Si₂₈B₆P₄O₇₅ model of BPSG with three B and two P for every 14 Si, reaction P-O + H2 → P-H + H-O of one molecule with one P-O bond, at one 1.56 Å bond picked as typical, with the attacked P bonded to 4 O, and the leaving O to 1 P and 1 Si at an angle of 143° to the bond by transition-state theory on r2SCAN+rVV10 (remark: not checked against measurements; the glass is a bond-switching model; other bonds change too; the highest of 2 saddles; the H passes by way of another atom; a higher saddle may lie on the way; no tunnelling or back reaction) => base-10 logarithm of the ZPE-inclusive rate prefactor in s⁻¹ at 900 °C 12.4
the gas-phase dissociative ionization e⁻ + FeOCl2 → FeOCl + Cl⁺ + 2 e⁻ by PBE0-D3(BJ)//ωB97X-D3(BJ) (remark: not checked against measurements; the double hybrid and the other functionals disagree; a ground state's spin is unsure) => thermochemical onset at 0 K 15.29 eV
CoSi growth by thermal ALD (Co(TMEDA)Cl₂ → Si₂Cl₆ → H₂) on Co/Si-terminated CoSi(100), doses: 10 Pa for 2 s then 100 Pa for 10 s then 100 Pa for 10 s, with 5 s purges, tmeda: tetramethylethylenediamine by a mean-field microkinetic model on RPBE//rev-vdW-DF2 (worse than guessing on published processes) (remark: this model missed its lab check; growth from the precursor alone may be false; the precursor already loosens a ligand as it lands; the model has no sink for the precursor's carbon, so any that stays limits growth; some by-products' volatility is assumed; no growth of CoSi; that may be false, as this functional puts deposition too far uphill; not yet steady) => net Co loading per cycle at T = 100 °C 0.12 atoms/nm², net Si loading per cycle at T = 100 °C 0.00 atoms/nm²
a-SiO₂/a-InGaZnO₄ stack (model 2), Si atom (bonded to 3 O at 1.62 to 1.64 Å and 1 Si at 2.49 Å; 1.5 Å from the defect's centre; 4.9 Å into the amorphous SiO2 from the interface) at an O vacancy (charge 0; 4.4 Å into the amorphous SiO2 from the interface) in a stack by PBEsol ΔSCF on HSE06 geometries (remark: atoms' shifts narrowly missed their lab check; one small model of the interface; the frozen core made Si's shifts 12% too large in test molecules) => Si 2p binding energy shift with respect to the same atom without the defect -0.59 eV, contribution of initial-state effects to the silicon 2p XPS shift compared with the same atom without the defect -0.07 eV, final-state relaxation contribution to the Si 2p BE shift vs. the same atom with no defect -0.52 eV
bare (110) face of tungsten, reaction Hf(NMe2)4 → C8H23HfN4* + H* (by C-H scission; Hf(NMe2)4 = tetrakis(dimethylamido)hafnium) at a full inhibitor layer of methanethiol (bound by MeSH → CH3S* + ½ H2; 8.1 per nm²), less one molecule per cell,, 1.48 nm² cell, gas at 10 Pa by transition-state theory on r2SCAN+rVV10 (remark: not checked against measurements; a product has no bond to the surface, and might desorb; an unconfirmed saddle; the reference layer relaxed to a lower form; with estimated vibrations) => base-10 logarithm of the per-site net rate in s⁻¹ at 150 °C, assuming no competing reactions -27.2, base-10 logarithm of the per-site net rate in s⁻¹ at 250 °C, assuming no competing reactions -23.3, base-10 logarithm of the per-site net rate in s⁻¹ at 350 °C, assuming no competing reactions -20.6
AlN(10-10), with one NH2 on each top Al and one H on each top N, reaction N-H* + MgCp2 → N-Mg(C5H5)* + CpH (first ligand exchange), 0.93 nm² cell by rev-vdW-DF2//r2SCAN+rVV10 (remark: not checked against measurements) => adsorption energy prior to reaction, negative for binding -0.96 eV, energy of the separated products relative to the separated reactants 0.13 eV, reaction energy for the lowest-energy site found, between separated reactants and separated products -0.21 eV, energy change from separated reactants to products still adsorbed on the surface -0.22 eV, desorption energy of the gaseous product 0.35 eV
neutral N atom interacting with a neutral As atom in vacuum, lowest electronic state found, spin-unrestricted by scalar-relativistic r2SCAN => difference between the numbers of majority- and minority-spin electrons at 0.125 Å 2, difference between the numbers of majority- and minority-spin electrons at 0.15 Å 2, difference between the numbers of majority- and minority-spin electrons at 0.2 Å 2, difference between the numbers of majority- and minority-spin electrons at 0.25 Å 2, difference between the numbers of majority- and minority-spin electrons at 0.3 Å 2, difference between the numbers of majority- and minority-spin electrons at 0.35 Å 0.00
amorphous In-Ga oxide (In:Ga = 1:5), Ga atom (neighbours O at 1.89, 1.89 and 1.89 Å; nearest metal Ga at 3.03 Å; 2.33 Å from the defect) with the most spin in its sphere at an O vacancy holding one H (charge 0; as H on metal; the missing O was bonded to 3 Ga; nearest metals Ga at 1.6 Å, Ga at 1.9 Å, Ga at 2.3 Å, Ga at 3.4 Å and Ga at 3.6 Å) by HSE06 on r2SCAN geometries (remark: not checked against measurements; a learned potential made the glass; this method's Ga and In couplings were 30 to 70% too small in two measured radicals; the isotropic part lacks core polarization; this form is never the stable one in HSE06) => A_iso(⁶⁹Ga) 3264 MHz, smallest-magnitude principal component of the ⁶⁹Ga HFC tensor 3182 MHz, ⁶⁹Ga hyperfine tensor eigenvalue of second-largest magnitude 3182 MHz, largest-magnitude principal component of the gallium-69 hyperfine interaction 3427 MHz
Si (Fd-3m), cleavage through a sheet of interstitial He in the (111) plane, 1.95 He per nm² or 1 per 4 primitive cells of the plane, neutral cell, cut between atomic planes 2.36 Å apart, with He on the relaxed surface after cleaving by r2SCAN (remark: may depend on the slab's thickness; may be a surface state) => vacuum-referenced binding energy of the highest occupied state of the He-bearing face 4.96 eV
NH₂/NH-terminated amorphous Si₃N₄ (4.3 NH₂/nm², 4.3 NH/nm²), reaction Ru(dmbd)(CO)3 → Ru(dmbd)(CO)2* + CO (Ru(dmbd)(CO)3 = tricarbonyl(2,3-dimethylbutadiene)ruthenium) at a full inhibitor layer of acetylacetone (enol) (bound by Hacac + NH2* → C5H7O2* + NH3; 3.4 per nm²), less one molecule per cell,, 1.16 nm² cell, gas at 10 Pa by transition-state theory on ωB97M-V//r2SCAN+rVV10 (remark: not checked against measurements; a higher saddle may lie on the way; a spectator ligand has slipped on or left its metal; from a constrained structure, not a true saddle; its edge-sharing tetrahedra may be unusually reactive; one patch of a glass that a learned potential made; the constraint may raise the top; the slab has a lower form; the true top may be higher; with estimated vibrations) => base-10 logarithm of the per-site net rate in s⁻¹ at 150 °C, assuming no competing reactions -33.1, base-10 logarithm of the per-site net rate in s⁻¹ at 250 °C, assuming no competing reactions -26.8, base-10 logarithm of the per-site net rate in s⁻¹ at 350 °C, assuming no competing reactions -22.6
adsorbed Al 6-mer on O-modified Ru(0001) (2×2 adlayer, θ = 1/4, hcp threefold sites), lowest form found, unreacted with the surface by r2SCAN+rVV10 (remark: this method missed its lab check; a larger cell may hold a lower, longer shape; rests on an intact structure that is metastable against reacting with the surface; the slab's magnetism may be an artefact) => island binding energy per atom with respect to well-separated adatoms (> 0 if bound) 0.17 eV, dissociation energy for loss of one atom as an isolated adatom 0.26 eV, ΔE per atom relative to bulk metal -0.54 eV, E_b = (E_slab + n E_atom − E_cluster/slab)/n 4.28 eV, fragmentation energy into adsorbed clusters of 4 and 2 atoms 0.47 eV, fragmentation energy into adsorbed clusters of 3 and 3 atoms 0.44 eV
gaseous SnMe2Br, name: bromodimethyltin by ωB97X-D3(BJ) => zero-point vibrational energy 1.980 eV
decomposition of adsorbed Al(CH₃CH(CH₂)CH₃)F₂ to surface-bound Al(CH₃CH(CH₂)CH₃)F and one F adatom on the Al-terminated (110) surface of Al₃Ta by harmonic transition-state theory on RPBE//rev-vdW-DF2 => log10 of the forward rate coefficient in s⁻¹ at 200 °C 6.0, log10 of the forward rate coefficient in s⁻¹ at 300 °C 7.3, log10 of the forward rate coefficient in s⁻¹ at 400 °C 8.2, log10 k_b (s⁻¹ per site, unit coverages) at 300 °C 12.4, common logarithm of the reaction probability per molecule striking the surface from the gas at 300 °C -0.3
In-Ga-Zn oxide (amorphous, 3:1:1 metal atomic ratio), In atom (neighbours O at 2.09, 2.09, 2.10, 2.16 and 2.21 Å; nearest metal Zn at 3.09 Å; 4.26 Å from the defect) at an O vacancy holding one H (charge 0; as H on metal; the missing O was bonded to 2 In, 1 Ga and 1 Zn; nearest metals In at 2.0 Å, In at 2.1 Å, In at 2.5 Å, Zn at 2.6 Å and Ga at 3.2 Å) by HSE06 on r2SCAN geometries (remark: a learned potential made the glass; this form is never the stable one in HSE06) => s-like net spin within the atom's PAW radius 0.001 electrons, spin-up minus spin-down p occupancy of the atom's PAW sphere 0.001 electrons, spin-up minus spin-down d occupation in the atom's PAW sphere 0.001 electrons
rutile-structured TiO₂ with 2 aluminum substituted for titanium and 1 missing oxygen atom per 16 formula units, lowest arrangement found, (110) film at +1% biaxial strain, space group Cm by DD-PBE0 on r2SCAN+rVV10 geometries (remark: not checked against measurements; the rutile cell can't hold a distortion that may lower it; for one orientation of the dopants) => computed bandgap 3.3 eV
gas-phase protolysis MoH2Cp2 + N2H4 → MoH2(NH2NH)Cp + CpH by r2SCAN-D4//ωB97X-D3(BJ) (remark: the same calculation in ωB97M-V missed its lab check on activation energies; the saddle lies below the separated products) => activation enthalpy ΔH‡ at 298 K for the singlet pathway from isolated reactants 128.9 kJ/mol
bare TiN(100), reaction Ru(chd)(CO)3 → RuC9H8O3* (in which its C bonds to the surface's N; Ru(chd)(CO)3 = tricarbonyl(1,3-cyclohexadiene)ruthenium), 1.16 nm² cell by r2SCAN+rVV10 => length of the new C-N bond in the product 1.39 angstrom
hexagonal La₂O₃, migration of the Zn_La–V_La pair, path: the lowest for long-range travel within one plane, charge -4 by PBEsol (remark: the pair may not be bound; a rival form or path lies close; not checked against measurements) => lowest principal value of the elastic dipole difference, saddle point minus orientation-averaged ground state (positive = expansive) -6.1 eV, intermediate principal value of the saddle-point elastic dipole tensor relative to the orientation-averaged ground state (positive = expansive) -0.4 eV, ΔP_max, largest principal elastic dipole of the transition state after subtracting the orientation-averaged ground-state dipole (positive for dilatation of the crystal) 11.4 eV
an isolated pair of neutral In and Re atoms, lowest electronic state found, classical scattering by the repulsive part of the potential, Re striking In at rest, by laboratory energy by scalar-relativistic r2SCAN (remark: not checked against measurements) => S_n(E = 262 eV) 686 eV Å², S_n(E = 787 eV) 1320 eV Å², S_n(E = 2622 eV) 2550 eV Å², S_n(E = 7865 eV) 4330 eV Å²
3C-SiC, chromium in an interstitial position by DD-RSH-CAM (remark: a lower state may be missing; a further charge may be stable; this method missed its lab check) => lowest stable charge state 0.00 e
non-crystalline In₂O₃, 10 non-hydroxyl O atoms (those within 4 Å of the defect) at interstitial H (charge +1; as a hydroxyl; nearest metals In at 2.7 Å, In at 2.7 Å, In at 2.7 Å, In at 2.8 Å and In at 2.9 Å) by r2SCAN (remark: not checked against measurements; a learned potential made the glass; without the cell's charged background, about 0.2 eV higher per unit of positive charge) => site-averaged initial-state O 1s CLBE shift relative to the same sites without the defect 0.11 eV
gas-phase reaction Ge(OiPr)4 + H2O → Ge(OH)(OiPr)3 + iPrOH by PBE0-D3(BJ) (remark: not checked against measurements; the barrier from the reactants' complex may be much higher) => enthalpy of activation at 298 K (one step, relative to separated reactants) 49.4 kJ/mol, ΔS^‡ of the elementary step at 298 K and 1 bar, vs. separated reactants -167 J/(mol K)
hydroxylated monoclinic ZrO₂(1̄11) facet bearing 4.5 bridging OH groups per square nanometer, tricarbonyl(trimethylenemethane)ruthenium adsorbed on a full inhibitor layer of aniline (bound by aniline + OH* → C6H6N* + H2O; 2.3 per nm²), 1.33 nm² cell by transition-state theory on rev-vdW-DF2//r2SCAN+rVV10 (remark: not checked against measurements; with estimated vibrations) => Arrhenius activation energy E_a,des for desorption of the intact molecule, T = 250 °C 0.68 eV, common logarithm of k_des in s⁻¹ for the molecularly adsorbed species leaving intact at 150 °C 9.3, common logarithm of k_des in s⁻¹ for the molecularly adsorbed species leaving intact at 250 °C 10.8, common logarithm of k_des in s⁻¹ for the molecularly adsorbed species leaving intact at 350 °C 11.9
amorphous Al₂O₃ bearing 7.2 OH groups per square nanometer, surface Al atom (bonded to 5 O, and to F of the adsorbate; 3.5 Å below the adsorbate-free surface's top heavy atom) beside reacted XeF2 (split into Xe (with no bond to the surface) and 2 × F (on Al)), coverage 0.90 per nm² by HSE06 ΔSCF on r2SCAN+rVV10 geometries (remark: its lab check passed, but had no case like this; one small patch, and a learned potential made the glass; the surface is metastable, as it has a lower form; its calibration, in a metal, may not carry over; other products may be lower) => binding energy E_b of the aluminum 2p3/2 level with respect to the vacuum level of the surface without adsorbates (calibrated to one measured line) 79.10 eV
otherwise Cl-covered Ge(001)-2×1, reaction H* + H* → H2(g) (recombinative desorption) at the two atoms of one dimer (Ge-H and Sn-H), 2.56 nm² cell by HSE06-D3(BJ)//r2SCAN+rVV10 with a ωB97M-V cluster correction (remark: not checked against measurements; the surface rearranged as it relaxed) => energy change of reaction, final state = separated products 1.11 eV, reaction energy to the adsorbed products, before desorption 0.92 eV, desorption energy of the gaseous product 0.18 eV
[Zn(NCS)(H₂O)₅]+ in water, octahedral, singlet, ligand bound by 1 N; ligand, in any protonation state: thiocyanate by ωB97M-V/SMD//B3LYP-D4 with no outer waters => IAO charge on Zn 1.56 e, intrinsic atomic orbital (IAO) charge of the NCS ligand -0.88 e, average H2O ligand charge (IAO) 0.06 e, intrinsic atomic orbital (IAO) charge of the most positive hydrogen 0.433 e
Cu(111) with an adatom, reaction Cu(CH3COO)* → Cu(CH3COO)(g) at the added Cu atom (originally bonded to 3 Cu), 1.37 nm² cell by r2SCAN+rVV10 (remark: not checked against measurements) => desorption energy of the volatile etch product 3.44 eV
hexagonal Cu₃P, r2SCAN structure by HSE06 => (ρ₀λ)_a, constant mean free path 81.5 ×10⁻¹⁶ Ω m², ρ₀λ product along c (constant mean free path approximation) 91.7 ×10⁻¹⁶ Ω m², ρ_0λ from the directionally averaged conductivity in the constant-mean-free-path approximation 84.7 ×10⁻¹⁶ Ω m²
2H-WSe₂ (P6₃/mmc, no. 194), magnesium in an interstitial position, with the pure elements as reservoirs by rev-vdW-DF2 with HSE06 band edges (remark: a lower state may be missing; not checked against measurements) => energy of defect formation with the Fermi level at the gap centre 0.90 eV, thermodynamically stable charge state at E_F = E_VBM + E_g/2 2 e
gas-phase dissociative electron attachment e⁻ + Se(NMe2)(OH) → Se(NMe2) + OH⁻ by ωB97M-V//ωB97X-D3(BJ) (remark: not checked against measurements) => thermochemical onset at 0 K 0.87 eV
reaction NH₂Br(g) + e⁻ → NH₂⁺(g) + Br⁻(g) + e⁻ by CCSD(T)//ωB97X-D3(BJ) (remark: not checked against measurements) => thermochemical onset at 0 K 9.97 eV
the gas-phase ion-pair formation e⁻ + Si(OH)2(OEt) → Si(OH)2⁺ + OEt⁻ + e⁻ by CCSD(T)//ωB97X-D3(BJ) (remark: not checked against measurements) => thermochemical onset at 0 K 10.34 eV